First-principles data

Task: estimate the r²SCAN result for Zr2MnAl3 (R-3m).
Answer: mean Bader charge on zirconium atoms 1.06 e, mean Bader charge on manganese atoms -0.96 e and mean Bader charge on aluminum atoms -0.38 e

Task: estimate the r²SCAN result for Er3Al5O12 garnet.
Answer: mean Bader charge on erbium atoms 2.22 e, mean Bader charge on aluminum atoms 2.57 e and mean Bader charge on oxygen atoms -1.63 e

Q: What does r²SCAN give for Mg8Ir4B (No. 227)?
A: The mean Bader charge on magnesium atoms is 1.54 e, the mean Bader charge on iridium atoms is -3.14 e and the mean Bader charge on boron atoms is 0.25 e.

Q: What does r²SCAN give for Rh2CuIn (No. 225)?
A: The mean Bader charge on rhodium atoms is -0.46 e, the mean Bader charge on copper atoms is 0.19 e and the mean Bader charge on indium atoms is 0.73 e.

Q: What does r²SCAN give for MoCrAs2 (Imm2)?
A: The mean Bader charge on molybdenum atoms is 0.66 e, the mean Bader charge on chromium atoms is 0.90 e and the mean Bader charge on arsenic atoms is -0.78 e.

Task: estimate the r²SCAN+rVV10 result for Np2AuSb4 (P-4m2).
Answer: mean Bader charge on neptunium atoms 1.46 e, mean Bader charge on gold atoms -0.94 e and mean Bader charge on antimony atoms -0.50 e

Q: What does r²SCAN+rVV10 give for Ce4As3 (I-43d)?
A: The mean Bader charge on cerium atoms is 1.31 e and the mean Bader charge on arsenic atoms is -1.75 e.

Q: What does r²SCAN give for Ta5VC6 (C2/m)?
A: The mean Bader charge on tantalum atoms is 2.04 e, the mean Bader charge on vanadium atoms is 1.52 e and the mean Bader charge on carbon atoms is -1.95 e.